{"compound": "ordered Ge0.9Si0.1", "space_group": "R3m, no. 160", "system": "point defect Sb_{Ge} (site 4 of 9), 1-in-36 replacement", "method": "PBE+D3", "calculated energy of the lowest unoccupied state relative to the highest occupied state [eV]": 0.000}
{"compound": "BiSc3Se2Te2S2", "system": "sheet", "method": "PBEsol0", "remark": "doubtful: it includes the strain energy of another functional's geometry", "enthalpy of mixing from the two-dimensional end members BiSc3Se2Te4 and BiSc3Se2S4 of the same structure type [meV atom⁻¹]": 15.24}
{"compound": "(010) alpha-HGaO2 surface", "system": "6.0-Å-thick slab", "method": "PBEsol", "surface energy [J m-2]": 1.13}
{"compound": "SnGe3SSe3", "space_group": "R3m, no. 160", "system": "neutral point defect V_{Ge} (next to 3 S and 3 Se), 32-site supercell, all Δμ = 0 relative to the elemental phases", "method": "RPBE", "remark": "doubtful: it includes the strain energy of another functional's geometry", "defect formation enthalpy ΔHf [eV]": 0.20}
{"compound": "MgTaNbO6", "space_group": "P-42_1m, no. 113", "method": "SevenNet-l3i5 (machine-learned potential)", "average volume per atom [Å3/atom]": 11.8}
{"compound": "ordered Ta0.5Nb0.5P2", "space_group": "Cm, no. 8", "method": "r2SCAN", "unit-cell edge length a [angstrom]": 8.859, "b-axis length [angstrom]": 3.295, "c lattice constant [angstrom]": 7.538}
{"compound": "ordered AlSb0.5P0.5", "space_group": "P-4m2, no. 115", "system": "neutral point defect Al_{Sb}, supercell size: 32 atoms", "method": "PBE0", "net μ_spin per cell [Bohr magnetons]": 2, "largest on-site spin moment [Bohr magnetons]": 0.154}
{"compound": "(100) Al4N3F3 surface", "space_group": "C2, no. 5", "system": "16.2-Å-thick slab", "method": "PBE0@PBE", "calculated Eg^dir [eV]": 3.778}